First-principles data

Q: What does DFT-PBEsol give for MoCoPt₆ (P4/mmm) (remark: not the ground state)?
A: The ΔHf is -0.15 eV per atom.